PbSiGe2 (space group P-4m2) by optB88-vdW => volume 27.8 Å³/atom
ordered CuI0.25Cl0.75 (space group P-43m), -2% biaxial strain parallel to (111) by PBEsol => lowest optical phonon at the zone centre (negative if imaginary) 26.63 cm⁻¹
TiMoAlC (space group P-3m1), +2% biaxial strain parallel to (0001) by PET-OMat-S (machine-learned potential) (remark: without LO-TO splitting) => top optical phonon 625 cm-1
PbZrBr6 (space group P312) by SevenNet-l3i5+D3(BJ) (machine-learned potential) => energy of formation -1.43 eV/atom
alpha-lithium oxide by GW (G0W0 from PBEsol) => calculated smallest direct gap 7.947 eV
bismuth scandate (space group Pmm2) by PBE => calculated band gap 0.92 eV
Ta3V3B8 (space group Cm), (001) in-plane biaxial strain of -3.6%, no out-of-plane cell relaxation by PBEsol => density of states within about 0.4 eV of the Fermi level 0.323 states/eV per atom, energy relative to the unstrained cell 62.68 meV/atom, mean in-plane stress, positive in tension -32.17 GPa
ordered Si0.5Ge0.5 (space group Pmna) by PBEsol => hole mass (harmonic mean over directions) 0.147 m_e
GaAl3P2As2 (space group Pm), +1% biaxial strain parallel to (001) by PBE (remark: without LO-TO splitting) => top optical phonon 416 cm-1
ordered Sn0.125Si0.875 (space group P-43m), -0.5% biaxial strain parallel to (001) by LDA => volume 21.2 Å³/atom
Pd4Co2Si3 (space group Amm2) by PBEsol => energy of formation -0.61 eV/atom
HfVO4 (space group P-4m2) by SevenNet-l3i5 (machine-learned potential) => lowest optical phonon at the zone centre (negative if imaginary) -61.80 cm⁻¹